Formula; Space group; Theory; Volume per atom [Å³ per atom]
CaCdNi4O8; F-43m; PET-OMat-S (machine-learned potential); 11.7
PdNiAs; P-62m; PET-MAD-S 1.6 (machine-learned potential); 13.8